Simulation summary

| Compound | Symmetry | Method | Remark | Result | experimental value |
|---|---|---|---|---|---|
| Cr2Si | Cmcm | r²SCAN | - | maximum local magnetic moment 2.71 Bohr magnetons; μ_0M_s 0.00 T; unsigned degree of spin polarisation at E_F 0.00 % | - |
| Mn5FeGe3 | P63/mcm | r²SCAN | the magnetic order is undecided | maximum local magnetic moment 3.51 Bohr magnetons; μ_0M_s 0.00 T; unsigned degree of spin polarisation at E_F 0.00 %; E(lowest non-FM order) − E(FM) -8 meV per magnetic atom | - |
| LaFeGa6 | P4/mmm | r²SCAN | - | maximum local magnetic moment 2.30 Bohr magnetons; μ_0M_s 0.00 T; unsigned degree of spin polarisation at E_F 0.00 %; E(lowest non-FM order) − E(FM) -31 meV per magnetic atom | - |
| Ta2VBi | P21/m | r²SCAN+rVV10 | - | maximum local magnetic moment 1.66 Bohr magnetons; μ_0M_s 0.01 T; unsigned degree of spin polarisation at E_F 2 %; E(lowest non-FM order) − E(FM) -31 meV per magnetic atom | - |
| Y2TaPdS6 | R-3m | r²SCAN+rVV10 | the magnetic order is undecided | maximum local magnetic moment 0.97 Bohr magnetons; μ_0M_s 0.05 T; unsigned degree of spin polarisation at E_F 100 % | - |
| Y3B2 | P21/m | r²SCAN | the magnetic order is undecided | maximum local magnetic moment 0.38 Bohr magnetons; μ_0M_s 0.13 T; unsigned degree of spin polarisation at E_F 4 %; E(lowest non-FM order) − E(FM) 0.0 meV per magnetic atom | - |
| Cu4O | C2/m | r²SCAN | - | maximum local magnetic moment 0.57 Bohr magnetons; μ_0M_s 0.00 T; unsigned degree of spin polarisation at E_F 0.00 %; E(lowest non-FM order) − E(FM) -39 meV per magnetic atom | - |
| Li2Al2CrO5 | C2/m | r²SCAN+U | - | maximum local magnetic moment 2.84 Bohr magnetons; μ_0M_s 0.00 T; E(lowest non-FM order) − E(FM) -568 meV per magnetic atom | - |
| Fe2VS4 | C2 | r²SCAN+rVV10 | - | maximum local magnetic moment 3.34 Bohr magnetons; μ_0M_s 0.00 T | - |
| LiCoBr2F | C2/m | r²SCAN+U | the magnetic order is undecided | maximum local magnetic moment 2.67 Bohr magnetons; μ_0M_s 0.07 T; E(lowest non-FM order) − E(FM) -1 meV per magnetic atom | - |
| TiC30Sb3Te6 | P3 | r²SCAN | the magnetic order is undecided | maximum local magnetic moment 0.96 Bohr magnetons; μ_0M_s 0.02 T; unsigned degree of spin polarisation at E_F 39 %; E(lowest non-FM order) − E(FM) 2 meV per magnetic atom | - |
| GeMo2O7 | Pnma | r²SCAN+rVV10 | the magnetic order is undecided | maximum local magnetic moment 0.11 Bohr magnetons; μ_0M_s 0.04 T; unsigned degree of spin polarisation at E_F 6 % | - |
| Lu2NiO5 | P-1 | r²SCAN+U | - | maximum local magnetic moment 1.27 Bohr magnetons; μ_0M_s 0.00 T; E(lowest non-FM order) − E(FM) -18 meV per magnetic atom | - |
| Fe6Ga2B | Pnnm | revTPSS | - | maximum local magnetic moment 1.93 Bohr magnetons; μ_0M_s 1.38 T; unsigned degree of spin polarisation at E_F 42 %; E(lowest non-FM order) − E(FM) 47 meV per magnetic atom | - |
| Th2Mn3Si | R-3m | r²SCAN | the magnetic order is undecided | maximum local magnetic moment 3.63 Bohr magnetons; μ_0M_s 0.00 T; unsigned degree of spin polarisation at E_F 0.00 %; E(lowest non-FM order) − E(FM) -68 meV per magnetic atom | - |
| trimanganese silicide | Pm-3n | OFR2 | - | maximum local magnetic moment 1.39 Bohr magnetons; μ_0M_s 0.00 T; unsigned degree of spin polarisation at E_F 0.00 %; E(lowest non-FM order) − E(FM) -47 meV per magnetic atom | Mn3Si (DO3, Fm-3m): ordered moment 1.7 μB (for Mn, B site, neutron diffraction) |